{"formula": "Hf2ZrS2Se4", "sg": "P3m1", "case": "As substituting for Se (site 3 of 4), 1 in 16", "xc": "PBE+D3(BJ)", "remark": "doubtful: the moment doesn't fit the electron count, so bands are partly filled on this k-mesh", "net spin moment of the cell [μB]": 0.627, "largest spin moment on one atom [μB]": 0.093}
{"formula": "intermetallic Co2Ni2Cu", "sg": "Immm, #71", "case": "(001) surface, 6.2 Å thick", "xc": "DFT-PBEsol", "work function [eV]": 4.6}
{"formula": "ordered WGe0.5Si1.5", "sg": "Amm2, #38", "case": "(010) surface, 6.9 Å thick", "xc": "DFT-PBEsol", "work function [eV]": 4.4}
{"formula": "Ge (germanium)", "case": "(110) surface, 18.3 Å thick hydrogen-passivated film", "xc": "DFT-PBE", "ionization potential [eV]": 4.3}
{"formula": "BaSr3F4I4", "sg": "I4mm, #107", "xc": "DFT-PBEsol", "remark": "doubtful", "hole mass (harmonic mean over directions) [m_e]": 0.964}
{"formula": "intermetallic AuCdSn2", "sg": "P-3m1, #164", "case": "(10-10) surface, 3.9 Å thick", "xc": "DFT-PBEsol", "density of states within about 0.2 eV of the Fermi level [states/eV per atom]": 0.532}
{"formula": "GaN (gallium nitride)", "case": "thin (10-10)-oriented layer, about 14 Å thick, with aluminum in place of the outermost gallium", "xc": "DFT-PBEsol", "mean distance to the nearest neighbour [Å]": 1.889, "height between the outermost atoms [Å]": 11.80, "distance from a replaced site to the nearest atom of the rest of the film [Å]": 1.775}
{"formula": "Al2NP", "sg": "P3m1, #156", "case": "(11-20) surface, 7.0 Å thick", "xc": "DFT-HSE06", "electron affinity [eV]": 3.4}
{"formula": "B20 cobalt monosilicide", "case": "Mn(Co), 1 of 16 replaced", "xc": "DFT-PBE", "substitution energy [eV]": 0.6}
{"formula": "MgZn2Cd3O6 (magnesium zinc cadmium oxide)", "sg": "Cm, #8", "xc": "BLYP", "remark": "doubtful: it includes the strain energy of another functional's geometry", "energy of mixing from MgZn5O6 and MgCd5O6 in the P31m structure [meV/atom]": 5.707}
{"formula": "SnO2", "sg": "P3221", "case": "(0001) surface, 8.3 Å film", "xc": "DFT-PBEsol", "mean distance to the nearest neighbour [Å]": 1.950, "distance between the film's outermost nuclei [Å]": 6.095, "shortest distance between two atoms [Å]": 1.916}
{"formula": "α-Zr", "sg": "P63/mmc", "case": "Hf substituting for Zr, 4.17% Hf", "xc": "DFT-PBE", "density of states within about 0.4 eV of the Fermi level [states/eV per atom]": 1.099}
{"formula": "intermetallic IrGa3", "sg": "P42/mnm, #136", "xc": "DFT-PBE", "density of states within about 0.4 eV of the Fermi level [states/eV per atom]": 0.207}
{"formula": "D023 zirconium trialuminide", "xc": "SCAN", "density of states within about 0.4 eV of the Fermi level [states/eV per atom]": 0.256}
{"formula": "TaNb2N3", "sg": "P-6m2", "case": "neutral N interstitial, 24-atom cell", "xc": "DFT-PBEsol", "largest shift of a host atom [Å]": 0.670}
{"formula": "ordered Al0.5Ga0.5P", "sg": "P3m1, #156", "xc": "PET-OMAD-S (machine-learned potential)", "formation energy [eV/atom]": -0.5}
{"formula": "Ga2AlSbAs2", "sg": "P3m1", "xc": "SevenNet-0 (machine-learned potential)", "volume [Å³/atom]": 26}
{"formula": "intermetallic CdAl", "sg": "R-3m, #166", "case": "(10-10) surface, 6.0 Å thick", "xc": "DFT-PBE", "theoretical band gap [eV]": 0.0}
{"formula": "MgC2 (magnesium acetylide)", "sg": "I4/mmm, #139", "case": "(001) surface, 8.4 Å thick", "xc": "DFT-PBEsol", "electron affinity [eV]": 4.1}
{"formula": "W2SSe3", "sg": "P3m1", "case": "neutral W vacancy (next to 3 S and 3 Se), 24-atom cell, from the pure elements", "xc": "PBE+D3(BJ)", "formation energy [eV]": 5.3}
{"formula": "SiC (silicon carbide)", "sg": "Cm, #8", "case": "neutral V(Si) (site 5 of 5), Si-rich limit, 30-atom supercell", "xc": "DFT-r2SCAN", "formation energy [eV]": 1.3}
{"formula": "Mo3ReS8 (molybdenum rhenium sulfide)", "sg": "Pmm2, #25", "case": "Bi(Mo) (site 1 of 3), 1 of 6 replaced", "xc": "PBE+D3(BJ)", "density of states within about 0.4 eV of the Fermi level [states/eV per atom]": 0.413}
{"formula": "4H-zinc sulfide", "sg": "P63mc, #186", "case": "(10-10) surface, 6.7 Å thick", "experiment": "ZnS (phase not stated): ionisation energy = 7.5 eV", "xc": "HSEsol", "ionization potential [eV]": 6.7}
{"formula": "InAl4P3As2", "sg": "R3m, #160", "case": "(11-20) surface, 4.0 Å thick", "xc": "LAK", "remark": "doubtful: it includes the strain energy of another functional's geometry", "surface energy [J/m2]": 0.7}